Calculated properties

| Formula | Symmetry | Functional | Result |
|---|---|---|---|
| C2H8Cl2N4NiS2 | Cc, no. 9 | r2SCAN+rVV10 | zz component of the Ni electric-field-gradient tensor in its principal axis system 6.14 ×10²¹ V/m²; Ni quadrupolar asymmetry parameter ηQ 0.91; modulus of the nickel nuclear quadrupole coupling e²Qq/h 24.1 MHz; highest NQR transition frequency for Ni 13.6 MHz |
| CsInThBr6 | P-31c, no. 163 | r2SCAN+rVV10 | average Bader charge of Cs 0.87 e; average Bader charge of In 0.79 e; average Bader charge of Th 2.45 e; average Bader charge of Br -0.68 e |